compound & space group & system & theory & result \\
\hline
Nb2GaC & R-3m & In substituting for Ga, 1 in 7 & GGA-PBEsol & density of states within about 0.4 eV of the Fermi level 0.467 states/eV per atom \\
TiCoAl₅ & P4/mmm & - & HSE06 hybrid DFT & density of states within about 0.4 eV of the Fermi level 0.256 states/eV per atom \\
Mn₂FeGe₃ & Cmmm & neutral Ge antisite on the Fe site (Ge(Fe)), supercell of 36 atoms & HSE06 hybrid DFT & density of states within about 0.4 eV of the Fermi level 0.344 states/eV per atom; spin polarisation near the Fermi level 11.89 %; net spin moment of the cell 46.4 μB; largest spin moment on one atom 3.324 μB \\
BaCuSi & P-6m2 & Mn on the Cu site (Mn(Cu)), on 1 of 12 sublattice sites & r2SCAN meta-GGA & density of states within about 0.4 eV of the Fermi level 0.674 states/eV per atom; spin polarisation near the Fermi level 6.27 %; net spin moment of the cell 4.531 μB; largest spin moment on one atom 4.021 μB \\